Simulation summary

trigonal Ti3Fe2Co4GaGe2 [P3m1] | r2SCAN | density 7.97 g/cm³ | energy above competing phases 55 meV/atom | cohesive energy 4.83 eV/atom | states at Fermi level 0.28 per eV per atom
monoclinic Be4ZrN4 [C2/c] | r2SCAN | density 3.92 g/cm³ | energy above competing phases 94 meV/atom | cohesive energy 5.73 eV/atom
Ba2BiRhO5 [Cmcm] | r2SCAN+rVV10 | density 7.66 g/cm³ | energy above competing phases 47 meV/atom | cohesive energy 5.02 eV/atom
cubic LiNi12In28 [Pm-3m] | r2SCAN | density 8.34 g/cm³ | energy above competing phases 25 meV/atom | cohesive energy 3.21 eV/atom | states at Fermi level 0.22 per eV per atom